DFT results

| Formula | Symmetry | Method | Result |
|---|---|---|---|
| Fr4HgAs2 | R-3m | HSE06 | calculated energy gap 0.82 eV |
| Y2LaCa3Te6 | C2/m, No. 12 | r2SCAN+rVV10 | mean Bader effective charge Q_B of Ca 1.42 e; mean Bader effective charge Q_B of La 1.51 e; mean Bader effective charge Q_B of Y 1.70 e; mean Bader effective charge Q_B of Te -1.53 e |